Simulation summary

Sr2SnH8 [No. 12], +1% (001) biaxial strain by PET-OMAD-S (machine-learned potential) -> strain energy E_s 0.522 meV/atom, mean in-plane normal stress in the tension-positive convention 0.560 GPa
Y2BiO2 [No. 139], +3.6% [100] uniaxial strain, lateral dimensions fixed by DFT-r2SCAN (remark: doubtful) -> strain energy E_s 9.932 meV/atom